Simulation summary

compound & symmetry & case & method & remark & theoretical band gap [eV] & measured \\
\hline
As3 Ga2 In1 & Cm, No. 8 & - & WC & - & 0.0 & - \\
Ba1 F4 Sr1 & P4/mmm, No. 123 & - & HSE06@PBE & - & 8.6 & - \\
TaNbP4 & Cm & +3.6% uniaxial strain along [100] & hybrid DFT (HSE06) & doubtful: the step to a band edge, which was taken from another method's bands, may not hold here & 0.0 & - \\
Li2MgTa2O7 & I4/mmm & - & DFT (PBE) & - & 2.2 & - \\
Cd5 S6 Zn1 & R3, No. 146 & with the lattice vectors of Cd$_{5}$ZnSe$_{6}$ & WC & - & 0.9 & - \\
CuPt-ordered In2PAs & R3m & - & DFT (r2SCAN) & - & 0.6 & - \\
Re1 Se4 Ta1 & P$\bar{6}$m2, No. 187 & - & rSCAN & - & 0.0 & - \\
wurtzite GaAs & P63mc & - & revPBE & - & 0.5 & GaAs (phase not stated): band gap = 1.43 eV (near room temperature) \\
Ni1 Ru1 Si2 & Pmn2$_{1}$, No. 31 & - & DFT (r2SCAN) & doubtful: the gap is so narrow that the bands may be crossed or inverted & 0.1 & - \\
N1 V2 & I4$_{1}$/amd, No. 141 & with the lattice vectors of Mo$_{2}$N & PW91 & - & 0.0 & - \\
SnPbSeTe & R3m & - & hybrid DFT (HSE06) & - & 0.6 & - \\
Ge4 S1 Se1 Te2 & C2/m, No. 12 & under 3 GPa & WC & - & 0.0 & - \\
rhombohedral Sb & R-3m & +2.4% biaxial strain in the (0001) plane & revPBE & - & 0.0 & unstrained Sb (amorphous): band gap = 0.1 eV \\
Nb1 O6 Sr2 Ti1 & I4/m, No. 87 & uniaxially strained by +2% along [100], zero transverse strain & PW91 & - & 0.0 & - \\
zinc-blende CdS & F$\bar{4}$3m, No. 216 & under 8 GPa & DFT (PBEsol) & - & 1.2 & CdS (zincblende, F-43m) at ambient pressure: band gap = 2.4 eV (300 K, direct) \\
Mo3 S6 Se2 W1 & P$\bar{6}$m2, No. 187 & uniaxially strained by +2.25% along [11$\bar{2}$0], zero transverse strain & PBE+D3(BJ) & - & 0.6 & - \\